Calculated properties

compound; symmetry; method; formation energy [eV/atom]
Ti4P5; #87; DFT (PBEsol); -0.98
Hf3Se4Te2; #164; HSE06+D3(BJ); -1.34
Ta2WGeSi5; C2; r2SCAN meta-GGA; -0.31
LuTaAs2; P63/mmc; r2SCAN+rVV10; -0.98